Simulation summary

Within mBJ, rhombohedral KTlPb2Cl6 [R3, No. 146] ((10-10) plane strained biaxially by +3%, remaining dimensions unchanged) is found to have a calculated E_g^dir of 4.111 eV.